solution-phase ionization [SiF3(OH)2]⁻ + H2O ⇄ [SiF3(OH)3]²⁻ + H⁺ (solvent: water) by ωB97M-V/SMD//B3LYP-D4 with 12 explicit outer waters (remark: this method missed its lab check; the method's mean absolute error on like measurements is 1.6 log units) => ionisation constant pKa at 25 °C 11.7, ΔG° of reaction at 25 °C 67.0 kJ/mol
clean (110) surface of molybdenum, surface Mo atom (bonded to 10 Mo, and to C of the adsorbate; level with the adsorbate-free surface's top heavy atom; one of 2 alike) beside the adsorbed product of the step OMe* → O* + CH3* (earlier: OMe is adsorbed alone), adsorption density 0.89 nm⁻² by r2SCAN on r2SCAN+rVV10 geometries (remark: the product may have lower forms) => ground-state Bader charge of Mo 0.11 e, Bader charge on core-ionised Mo, counting the hole's positive charge -0.32 e
Mn-doped polar orthorhombic ZrO2 (Pca2₁) with Mn on 9.38% of cation sites and charge-compensating vacancies on 4.69% of O sites, zero external stress, single Zr29Mn3O61 SQS cell, concerted ferroelectric switching by O migration across the cation layers via Pbcm by r2SCAN+rVV10 (remark: a more distorted form of the stress-free polar phase is lower) => anion switching displacement relative to the cations (mean) 0.799 Å, average dynamical charge per anion along the switching path -1.99 e
non-crystalline SiO2 carrying 4.1 Si-CH3 terminations per nm² of surface, S atom (in a molecule with no bond to the surface; bonded to H and C) of intact adsorbed PhSH, adsorption density 0.69 nm⁻² by r2SCAN ΔSCF on r2SCAN+rVV10 geometries (remark: its lab check passed, but had no case like this; one small patch, and a learned potential made the glass) => S 2p3/2 core ionization energy (relative to the vacuum level of the surface with no adsorbate, calibrated using one experimental peak) 168.32 eV
gaseous iPrCp, name: isopropylcyclopentadienyl radical by CCSD(T)//ωB97X-D3(BJ) => adiabatic electron affinity EA_ad 1.77 eV
transition state of the gas-phase protolysis Rh(acac)3 + HI → Rh(acac)2I + Hacac, singlet path; Hacac: acetylacetone (enol), acac: acetylacetonate by ωB97X-D3(BJ) => r_H–O (forming bond) 1.01 Å, BO_Mayer(H–O) of the forming bond 0.79
low-density amorphous structure of InGaZnO4 at 5.53 grams per cubic centimetre, O atom (bonded to 2 In, 1 Ga and 1 Zn; 3.53 Å from the defect) at interstitial H (charge -1; as H on metal; nearest metals Zn at 1.6 Å, Zn at 1.7 Å, In at 3.2 Å, In at 3.4 Å and Zn at 3.4 Å) by HSE06 on r2SCAN geometries (remark: such values missed their lab check; a learned potential made the glass; usually not the lowest form at this charge) => ¹⁷O quadrupolar coupling constant C_Q 5.43 MHz
ZnO (P63mc) with La on 6.25% of the Zn sites (2.6×10²¹ cm⁻³), periodic array of neutral dopants, at the undoped r2SCAN lattice, no spin-orbit coupling by DFT-r2SCAN (remark: not checked against measurements; the Fermi level is uncertain) => Fermi level relative to the conduction band minimum 1.687 eV
polar orthorhombic (Pca21) Hf0.25Zr0.75O2 with Gd on 12.5% of the cation sites and compensating vacancies on 3.12% of the O sites, stress-free, one quasi-random Zr21Hf7Gd4O62 cell, single domain, axis 1 the long one and 3 along the polarization as counted from fluorite by DFT-r2SCAN (remark: not checked against measurements; the polar phase is strongly distorted; a more distorted form of the stress-free polar phase is lower; linear only in small strains) => elastic tensor component C11 290 GPa, elastic tensor component C22 378 GPa, elastic tensor component C33 373 GPa, elastic tensor component C23 124 GPa, elastic tensor component C13 84 GPa, elastic tensor component C12 101 GPa
gaseous RuF2⁺, quartet, cation of: ruthenium difluoride by ωB97X-D3(BJ) => Ru(center)–F(ligand) distance 1.790 Å, angle subtended at Ru by two F atoms 180 °
amorphous mixed oxide of indium, gallium and zinc in the atomic proportions 2:1:2, Ga atom (bonded to 4 O; to 5 O without the defect; 2.49 Å from the defect) at an O vacancy (charge 0; the missing O was bonded to 2 In, 1 Ga and 1 Zn; nearest metals Zn at 1.5 Å, In at 1.9 Å, Ga at 2.5 Å, In at 2.6 Å and Zn at 3.1 Å) by HSE06 on r2SCAN geometries (remark: such values missed their lab check; a learned potential made the glass) => quadrupole interaction constant C_Q of the ⁷¹Ga nucleus -26.6 MHz
gas-phase reaction HfCl4 + HI → HfCl3I + HCl by PW6B95-D3(BJ)//ωB97X-D3(BJ) (remark: the same calculation in ωB97M-V missed its lab check on transition metals' reaction enthalpies) => enthalpy change of the reaction at 298 K 14.3 kJ/mol
gas-phase dissociative ionization e⁻ + MoCl2(NCMe) → MoCl(NCMe) + Cl⁺ + 2 e⁻, NCMe: acetonitrile by CCSD(T)//ωB97X-D3(BJ) (remark: not checked against measurements; a large triples correction; a ground state's spin is unsure) => thermochemical threshold at 0 K 17.12 eV
gaseous Hf(OMe)4(CO)⁻, doublet, anion of: carbonyltetramethoxohafnium by ωB97X-D3(BJ) => center-to-ligand d_min(Hf–O) 1.994 Å, longest centre–ligand distance r_max(Hf–O) 2.018 Å, Hf(center)–C(ligand) distance 2.280 Å, narrowest C–Hf–O angle 81 °, ∠(C–Hf–O)_max 125 °, minimum O-Hf-O angle 92 °
the intermediate in the aqueous oxidation of the Ge-Si bond of Ge(SiH3)2F-SiH3 (a cluster model of SiGe) by H2O2, 3 further explicit waters, etchant at 1 mol/L, multistep oxidation; at this point: with the bond whole by ωB97M-V/SMD//B3LYP-D4 => Wiberg bond index of the Ge–Si bond to the leaving group 0.86, intrinsic atomic orbital partial charge on the central germanium atom 0.28 e, intrinsic atomic orbital (IAO) charge of the departing silicon 0.60 e
anion-substituted WZ Al0.67Sc0.33N ([As] = 2.08% of anions), zero stress, single Al32Sc16N47As SQS, monodomain state by DFT-r2SCAN (remark: the same calculation in r2SCAN+rVV10 missed its lab check) => piezoelectric tensor component d33 17.8 pm/V, piezoelectric tensor component d31 -6.4 pm/V, piezoelectric tensor component d15 -2.4 pm/V, thin-film piezoelectric coefficient d33,f along c, substrate-clamped 10.54 pm/V
clean (111) surface of iridium, surface Ir atom (bonded to 9 Ir, and to C and B of the adsorbate; 0.2 Å above the adsorbate-free surface's top heavy atom) beside reacted BMe3 (split into C2H6B (on Ir) and CH3 (on Ir)), adsorption density 0.98 nm⁻² by r2SCAN+rVV10 (remark: other products may be lower) => length of the shortest iridium–iridium bond 2.69 Å, maximum bond distance r_max(Ir–Ir) 2.84 Å, Ir(surface)-C(adsorbate) bond distance 2.12 Å, Ir(surface)-B(adsorbate) bond distance 2.28 Å
bare C54-TiSi2(001), surface Ti atom (bonded to H and 7 Si, and to C and Al of the adsorbate; 0.1 Å above the adsorbate-free surface's top heavy atom) beside intact adsorbed AlMe3, coverage 0.64 per nm² by PBEsol ΔSCF on r2SCAN+rVV10 geometries (remark: its lab check passed, but had no case like this; the thin slab distorts; the surface is metastable, as it has a lower form; its calibration, in a metal, may not carry over; a bond of the surface opens) => BE(Ti 2p3/2) relative to the Fermi edge with single-line experimental calibration 453.87 eV
one K adatom on defective free-standing monolayer 1T-PtSe2 (one Pt vacancy) by r2SCAN+rVV10 (remark: this method missed its lab check; the highest hop lies on one face, not in the crossing) => saddle-point energy for permeation relative to the free atom -1.49 eV, energy change on moving one K atom from the bulk to the transition state for crossing the sheet -0.57 eV, energy at the top of the pass-through path measured from the adatom state on the pristine monolayer 0.55 eV
substitutional N at the O site in a-InGaZnO with In:Ga:Zn = 10:1:1, Fermi level at the conduction band edge, reference states ½N2 and ½O2, oxygen site with original nearest neighbors Ga (1.84 Å) and In (2.04, 2.14 Å) by HSE06 (relaxed in HSE06) (remark: a learned potential made the glass; not checked against measurements, and a related check on crystals missed; one site in one model) => defect formation energy, q = +1 5.24 eV, defect formation energy, q = 0 4.70 eV, defect formation energy, q = -1 3.96 eV
the aqueous equilibrium [Ni(H2O)6]²⁺ + SO3²⁻ ⇌ [Ni(SO3)(H2O)5] + H2O, ligand, in any protonation state: sulfite by PBE0-D3(BJ)/SMD//B3LYP-D4 with no outer waters (remark: the same calculation in ωB97M-V/SMD missed its lab check; the method's mean absolute error on like measurements is 8.8 log units) => binding constant expressed as log10 K at 25 °C 17.7
the gas-phase dissociative ionization e⁻ + CoCl2 → CoCl⁺ + Cl + 2 e⁻ by CCSD(T)//ωB97X-D3(BJ) (remark: not checked against measurements) => thermochemical threshold at 0 K 12.97 eV
fcc Rh(100) under a thin melt-quenched Ta layer, layer of 26 atoms per nm², mean of 2 samples, 116 Å² surface cell by r2SCAN + Boltzmann transport (remark: this method missed its lab check; a learned potential made the layer; so thin a layer can crystallize, which makes the result depend on the cell) => diffuse scattering fraction 1 - p (0 for specular scattering) 0.749, excess resistivity × film thickness per surface, thick-film limit 4.99 μΩ cm nm
Si(110) covered with hydrogen except at the reacting site, band of the Ge-Si stretch of SiH bonded to two Cl and Ge (mixed with the skeletal bend at SiH bonded to two Cl and Ge; one mode per cell) at the reacting site after the step SiH2Cl2(g) → SiHCl2* + H* (at two bonded surface atoms (bare Ge and bare Ge)), cell area 1.3 nm² by r2SCAN+rVV10 (remark: the product may have lower forms) => mean internuclear distance r of the bonds taking part in the stretch 2.399 Å, Cartesian force constant of the bonded pair projected onto the bond axis 7.9 eV/Å², contrib. of named motion to band 63 %
the gas-phase reaction Ta((CH3)3CN)(N(CH3)2)3 → Ta((CH3)3CN)(CH3NCH2)(N(CH3)2) + HN(CH3)2 by rev-vdW-DF2//PBE0-D3(BJ) (remark: not checked against measurements) => reaction enthalpy ΔrH at T = 298 K 252.7 kJ/mol
substitutional Cl at the O site in a-InGaZnO with In:Ga:Zn = 1:3:2, EF − E_CBM = 0, vs. ½Cl2 and ½O2 by DFT-r2SCAN (remark: a learned potential made the glass; not checked against measurements) => standard deviation of the formation energy over sites, charge state +1 0.32 eV
gas-phase dissociative ionization e⁻ + Hf(MeCp)(NMe2)2 → Hf(MeCp)(NMe2) + NMe2⁺ + 2 e⁻ by B2GP-PLYP-D3(BJ)//ωB97X-D3(BJ) (remark: not checked against measurements; a ground state's spin is unsure; the ion is taken intact, though it has a lower isomer) => thermochemical threshold at 0 K 12.89 eV
RuH(PF3) adsorbed on Ru(0001) by r2SCAN+rVV10//rev-vdW-DF2 (remark: the same calculation in rev-vdW-DF2 missed its lab check; a bond is so stretched that an adsorbate may be little more than its pieces; a ligand is bound by another atom than usual) => formation energy taking Ru(s), HF(g), PH3(g) and H2(g) as the reference states -2.81 eV
amorphous Ta2O5 with 4.7 OH per nm², reaction [C5H7O2]* + MoCl5 → Cl* + [C5H7O2]MoCl4* at a full inhibitor layer of acetylacetone (enol) (bound by Hacac + OH* → C5H7O2* + H2O; 3.1 per nm²), 1.27 nm² cell, gas at 10 Pa by transition-state theory on rev-vdW-DF2//r2SCAN+rVV10 (remark: not checked against measurements; a higher saddle may lie on the way; an unconfirmed saddle; in the adsorbed product the ligand only bridges to the surface; one patch of a glass that a learned potential made; the product can fall back, so it assumes a further step that takes 1 s; the slab has a lower form; with estimated vibrations) => log10 of the net rate per site in s⁻¹ at 250 °C, for this reaction in the absence of competing ones -9.7, log10 of the net rate per site in s⁻¹ at 400 °C, for this reaction in the absence of competing ones -10.4, log10 of the net rate per site in s⁻¹ at 550 °C, for this reaction in the absence of competing ones -10.9
amorphous mixed oxide of indium, gallium and zinc in the atomic proportions 2:2:1, O atom (bonded to 3 In and 1 Ga; 3.91 Å from the defect) at interstitial H (charge +1; as a hydroxyl; nearest metals In at 2.6 Å, In at 2.8 Å, In at 2.9 Å, In at 3.0 Å and Ga at 3.1 Å) by DFT-r2SCAN (remark: such values missed their lab check; a learned potential made the glass) => ¹⁷O quadrupolar coupling constant C_Q -1.85 MHz, asymmetry parameter η of the electric field gradient tensor 0.55
non-crystalline In-Zn oxide of metal composition In:Zn = 1:1, In atom (bonded to 6 O; to 5 O without the defect; 3.38 Å from the defect) at an O vacancy (charge +2; the missing O was bonded to 4 In; nearest metals In at 1.8 Å, In at 2.3 Å, In at 2.7 Å, In at 2.7 Å and In at 3.4 Å) by DFT-r2SCAN (remark: not checked against measurements; a learned potential made the glass; the structure isn't a minimum in HSE06; includes a lasting rearrangement of the glass; without the cell's charged background, about 0.2 eV higher per unit of positive charge; with the core hole its sign may differ) => In 1s binding energy shift in the initial-state approximation, relative to the In mean in the pristine film 0.23 eV, initial-state In 1s core-level binding energy shift relative to the same atom in the defect-free structure -0.15 eV
reaction W(CO)5(N2)(g) + e⁻ → W(CO)5(g) + N2⁺(g) + 2e⁻ by r2SCAN-D4//ωB97X-D3(BJ) (remark: not checked against measurements) => thermochemical threshold at 0 K 16.69 eV